ReCaF6 [R-3], -1.6% uniaxial strain along [0001] / B1WC (remark: doubtful: the cell may not be fully relaxed) / theoretical bandgap: 3.53 eV
SnPd2Lu2Li2Si [R3m], on the lattice of Li2Lu2Pd2SiGe / SCAN0 / theoretical bandgap: 1.46 eV